Calculated properties

At the DFT-PBEsol level, Ti substituting for Pt in Pt2B [P63/mmc] (1 in 16) shows an energy of substitution of -1.22 eV. At the BLYP level, TiRuNiAl [F-43m] shows a near-Fermi-level density of states (DOS, window half-width ≈ 0.4 eV) of 0.705 states/eV per atom.